DFT results

crystal, space group, theory, shear modulus μ [GPa], elastic modulus [GPa]
YNiB4, I4/mmm, DFT-r2SCAN, 148, 354
AgSi15C16, I-43m, DFT-r2SCAN, 176, 415